Computed values

thermal ALD of Rh on Rh(111) from RhCp(CO)2, then CH3CH2OH, doses: 10 Pa for 2 s then 100 Pa for 10 s, with 5 s purges by a mean-field microkinetic model on RPBE//rev-vdW-DF2 (worse than guessing on published processes) (remark: this model missed its lab check; the model has no sink for the precursor's carbon, so any that stays limits growth; no growth of Rh, with solid C favoured; that may be false, as this functional puts deposition too far uphill) -> net Rh growth per cycle (100 °C) 0.00 atoms/nm², net Rh growth per cycle (200 °C) 0.00 atoms/nm², net Rh growth per cycle (400 °C) 0.00 atoms/nm²